Calculated properties

Formula	Space group	Theory	Optical absorption edge at 1 μm⁻¹ (direct transitions only) [eV]	Theoretical blueshift of the absorption onset from the bandgap [eV]	Optical absorption edge at 10 μm⁻¹ (direct transitions only) [eV]	Coefficient of direct absorption for 589 nm light [per μm]	Limiting efficiency of a 0.5-micrometre-thick solar cell based on the direct absorption spectrum [%]
C17H15BrO2S	P-1	r2SCAN+rVV10 shifted to the HSE06 gap	3.58	0.03	3.58	0.00	0.9
C11H12O2S2	P21	r2SCAN+rVV10 shifted to the HSE06 gap	3.72	0.00	3.83	0.00	0.5